Simulation summary

| Crystal | Space group | Case | Method | Remark | Result |
|---|---|---|---|---|---|
| Mn3Co5Ni2 | P4/mmm | (110) surface, 3.4 Å film | hybrid DFT (HSE06) | not the ground state | N(E) within ~0.2 eV of E_F 0.195 states/eV per atom; electron spin polarization in an energy window around E_F 37.01 %; maximum spin magnetic moment on a single atom 4.145 μ_B |
| Ni₃Cu₂Ga | #164 | Fe_Cu center, sublattice concentration 1/12 | DFT-PBEsol | - | a 3.973 Å; unit cell dimension c 4.875 Å; average distance from the dopant site to its 14 nearest neighbors 2.586 Å; relative change in volume per atom 0.191 % |
| La₆In₂N | - | (111) slab, approximately 12 Å thick, indexed in the ordered unit cell, with Fe on the outermost In sites | DFT-PBEsol | - | electron spin polarization in an energy window around E_F -19.82 %; maximum spin magnetic moment on a single atom 2.823 μ_B |
| YAgW₂O₈ | #12 | neutral V_O center (site 4 of 5), 24-atom supercell, elemental reference states | DFT-PBEsol | - | ΔE_f 5.5 eV |